First-principles data

Within rev-vdW-DF2, adsorbed layer of Mo atoms on Si-terminated Mo3Si(110) (lateral cell area: 1.35 nm²) (remark: lies above a mixture of thinner and denser layers in rev-vdW-DF2) is found to have a work function at an adsorbate density of 14.8 nm⁻² of 4.41 eV and an average Bader charge per adsorbate at a coverage of 14.8 nm⁻² of 0.05 e.
Within r²SCAN, a free-standing 1.71 nm thick (001) film of TaP (I41md) (12 atomic layers, unlike faces with the top one Ta-terminated) (remark: this method missed its lab check on elements' work functions; magnetic here, unlike the bulk, perhaps spuriously) is found to have a WF (avg. of top and bottom faces) of 4.76 eV.
Within PBEsol on rescaled r2SCAN geometries, a free-standing (110) slab, 0.7 nm thick, of tantalum (Ta) (Im-3m, cubic) (3 layers of atoms, upper face decorated with ordered chlorine adatoms at an areal density of 6.5 nm⁻²) (remark: this method missed its lab check on elements' work functions) is found to have a WF (avg. of top and bottom faces) of 4.49 eV.
Within rev-vdW-DF2, NH-covered Si-terminated CoSi2(111) (lateral cell area: 1.12 nm²) (remark: the surface itself rearranges) is found to have a work function at an adsorbate density of 3.6 nm⁻² of 4.03 eV, an average Bader charge per adsorbate at a coverage of 3.6 nm⁻² of -1.33 e, a work function at an adsorbate density of 9.9 nm⁻² of 3.02 eV, a work function at an adsorbate density of 10.8 nm⁻² of 3.17 eV, an average Bader charge per adsorbate at a coverage of 10.8 nm⁻² of -1.37 e and a work function at an adsorbate density of 11.7 nm⁻² of 3.68 eV.
Within rev-vdW-DF2, an adlayer of SiH3 on Si-terminated TiSi(210) (axes b < c < a) (0.97 nm² cell) is found to have a work function at an adsorbate density of 4.1 nm⁻² of 4.29 eV, an average Bader charge per adsorbate at a coverage of 4.1 nm⁻² of -0.46 e, a work function at an adsorbate density of 5.1 nm⁻² of 4.59 eV, an average Bader charge per adsorbate at a coverage of 5.1 nm⁻² of -0.36 e, a work function at an adsorbate density of 6.2 nm⁻² of 5.00 eV and an average Bader charge per adsorbate at a coverage of 6.2 nm⁻² of -0.32 e.
Within r2SCAN+rVV10, Ir lattice-matched in-plane to an Al(100) substrate (1 monolayer) is found to have an electronic work function (EWF) of 5.17 eV, a closest film–substrate contact to Al, first film layer of 2.46 Å, an absolute Hirshfeld spin moment per atom of the top layer of 0.00 μ_B and a top-layer εd relative to EF of -1.70 eV.
pseudomorphic Ta on Hf(0001) (2 monolayers) was studied in r2SCAN+rVV10 (remark: the slab's magnetism may be an artefact), where its electronic work function (EWF) equals 4.48 eV, its closest film–substrate contact to Hf, first film layer equals 2.96 Å, its absolute Hirshfeld spin moment per atom of the top layer equals 0.54 μ_B and its top-layer εd relative to EF equals 1.21 eV.
Within r2SCAN+rVV10, Ru(0001) + 4.0 O/nm² (adsorbed on the bare surface) (A = 0.76 nm² per surface cell) (remark: this method missed its lab check on level shifts) is found to have an electronic work function of 5.28 eV and a work function change relative to the unmodified surface of 0.20 eV.
single Co atom on a pristine graphene monolayer without a substrate (adatom at its adsorption site, supercell with 72 sheet atoms) was studied in r2SCAN+rVV10, where its φ on the metal-atom side equals 4.12 eV.
a layer of adsorbed Cl atoms on Ni/Si-terminated NiSi(010) (lattice parameters b < a < c) (lateral cell area: 1.16 nm²) was studied in rev-vdW-DF2, where its work function at an adsorbate density of 6.9 nm⁻² equals 5.54 eV, its average Bader charge per adsorbate at a coverage of 6.9 nm⁻² equals -0.66 e, its work function at an adsorbate density of 8.7 nm⁻² equals 5.66 eV, its average Bader charge per adsorbate at a coverage of 8.7 nm⁻² equals -0.61 e, its work function at an adsorbate density of 10.4 nm⁻² equals 5.74 eV and its average Bader charge per adsorbate at a coverage of 10.4 nm⁻² equals -0.59 e.
Within rev-vdW-DF2, layer of C adatoms on the (211) surface of Ir (lateral cell area: 1.09 nm²) (remark: the surface itself rearranges) is found to have a work function at an adsorbate density of 16.4 nm⁻² of 5.77 eV, an average Bader charge per adsorbate at a coverage of 16.4 nm⁻² of -0.47 e, a work function at an adsorbate density of 17.4 nm⁻² of 5.83 eV and an average Bader charge per adsorbate at a coverage of 17.4 nm⁻² of -0.47 e.
an atomic H adlayer on Si-terminated hexagonal MoSi2(10-11) (lateral cell area: 1.07 nm²) was studied in rev-vdW-DF2 (remark: the surface itself rearranges), where its work function at an adsorbate density of 23.4 nm⁻² equals 4.23 eV and its average Bader charge per adsorbate at a coverage of 23.4 nm⁻² equals -0.53 e.
A full inhibitor layer of (dimethylamino)trimethylsilane (bound by SiMe3(NMe2) → SiC5H14N* + ½ H2) on bare cobalt(0001) (2.0 molecules per nm² in a 1.47 nm² surface cell) was studied in r2SCAN+rVV10, where its vacuum level relative to the Fermi level, E_vac − EF equals 2.92 eV.
A free-standing 1.76 nm thick (111) film of Rh (Fm-3m) (8 atomic layers, with 8 O atoms/nm² adsorbed in an ordered layer on the top face) was studied in PBEsol on rescaled r2SCAN geometries (remark: this method missed its lab check on elements' work functions), where its WF (avg. of top and bottom faces) equals 5.67 eV.
Within r2SCAN+rVV10, single Hf atom on a pristine graphene monolayer without a substrate (adatom at its adsorption site, supercell with 72 sheet atoms) is found to have a φ on the metal-atom side of 3.78 eV.
A free-standing (001) slab, 1.93 nm thick, of titanium trialuminide (Al3Ti) (I4/mmm, tetragonal) (D022 structure, 9 atomic layers, both faces Al-terminated) was studied in r²SCAN (remark: this method missed its lab check on elements' work functions), where its workfunction ϕ equals 4.19 eV.
Within RPBE on rescaled r2SCAN geometries, a freestanding [100]-oriented nanowire, 0.87 nm in diameter, of aluminum (Al) (Fm-3m, cubic) (15-atom repeat unit) (remark: this method missed its lab check on elements' work functions) is found to have a workfunction ϕ of 4.18 eV.
Os lattice-matched in-plane to an Mo(100) substrate (3 ML) was studied in r2SCAN+rVV10 (remark: the slab's magnetism may be an artefact), where its electronic work function (EWF) equals 4.55 eV, its closest film–substrate contact to Mo, first film layer equals 2.66 Å, its atoms-in-molecules (AIM) charge per atom of the first layer equals -0.53 e, its absolute Hirshfeld spin moment per atom of the top layer equals 0.26 μ_B and its top-layer εd relative to EF equals -1.93 eV.
Within r²SCAN, a freestanding [100]-oriented nanowire, 1.73 nm in diameter, of scandium trialuminide (Al3Sc) (Pm-3m, cubic) (56 atoms/cell, cell formula Al42Sc14) (remark: this method missed its lab check on elements' work functions) is found to have a workfunction ϕ of 3.78 eV.
Within r2SCAN+rVV10, pseudomorphic Zn on Au(100) (1 monolayer) is found to have an electronic work function (EWF) of 4.20 eV, a closest film–substrate contact to Au, first film layer of 2.67 Å, an atoms-in-molecules (AIM) charge per atom of the first layer of 0.33 e and an absolute Hirshfeld spin moment per atom of the top layer of 0.00 μ_B.
A free-standing (100) slab, 1.04 nm thick, of ruthenium aluminide (RuAl) (Pm-3m, cubic) (7 atomic layers, Al-terminated on both sides, ordered Cl adlayer of 5.6 atoms/nm² on the top surface) was studied in r²SCAN (remark: this method missed its lab check on elements' work functions), where its WF (avg. of top and bottom faces) equals 4.10 eV.
A free-standing (11-20) slab, 0.73 nm thick, of tungsten carbide (WC) (P-6m2, hexagonal) (thickness of 5 atomic planes) was studied in PBEsol on rescaled r2SCAN geometries (remark: this method missed its lab check on elements' work functions), where its workfunction ϕ equals 4.74 eV.
Within rev-vdW-DF2, C/γ-TiAl(110) (Al-terminated) (lateral cell area: 1.37 nm²) is found to have a work function at an adsorbate density of 0.7 nm⁻² of 4.26 eV and an average Bader charge per adsorbate at a coverage of 0.7 nm⁻² of -2.17 e.
Within r²SCAN, a free-standing (100) slab, 1.1 nm thick, of molybdenum (Mo) (Im-3m, cubic) (7 layers of atoms, upper face decorated with ordered chlorine adatoms at an areal density of 10.1 nm⁻²) (remark: this method missed its lab check on elements' work functions) is found to have a WF (avg. of top and bottom faces) of 4.36 eV.